* Ga5AlN3Sb3 in Cm: MACE-MPA-0 (machine-learned potential) E_form -0.08 eV/atom
* (001) Ag4Cu surface in Cmcm, No. 63, 8.0 Å slab: SOGGA (remark: doubtful: the k-mesh, or the interpolation on it, may be too coarse) mean density of states in a window of roughly ±0.2 eV centred on E_F 0.308 states/eV per atom